At the GGA-PBE level, trigonal Ge2SbBiTe5 in No. 156 shows a calculated minimum direct band gap of 0.190 eV.
According to SevenNet-0 (machine-learned potential), trigonal Mg2ZnO3 in No. 164 (remark: without LO-TO splitting) has a highest Γ-point phonon frequency of 594 1/cm.
At the GGA-PBEsol level, orthorhombic NiGe2 in No. 64 (-2% biaxial strain in the (001) plane) shows a mean atomic volume of 14.3 Å3/atom.
According to GGA-PBEsol, rhombohedral AgPS2 in No. 148 has a calculated electronic band gap of 1.47 eV.
According to GGA-PBEsol, tetragonal ordered AlP0.5Sb0.5 in No. 123 has a formation energy from the elements of -0.02 eV atom⁻¹.
At the BLYP level, Ru3Ir in R-3m shows a calculated electronic band gap of 0.00 eV.
According to GFN1-xTB (tight binding), alpha-Si3N4 in No. 159 (-0.5% biaxial strain in the (0001) plane) (remark: doubtful) has a reciprocal of the direction-averaged inverse hole effective mass of 2.514 m_0.
According to r²SCAN, monoclinic ordered Hf0.5Zr0.25Ti0.25N in No. 12 (+4.5% shear strain between [001] and [010]) has a mean nearest-neighbour (NN) spacing of 2.193 angstrom, a minimum first-shell distance around Zr of 2.242 angstrom and a longest Zr bond length in the first coordination shell of 2.303 angstrom.